Computed values

| crystal | method | remark | ΔEex (exchange with a surface atom) [eV] |
|---|---|---|---|
| single Mo adatom on the Cu(100) surface alloy with 25 at.% Pt in the outermost layer | r2SCAN+rVV10 | functionals disagree on its spin; the added element's arrangement is assumed | -0.577 |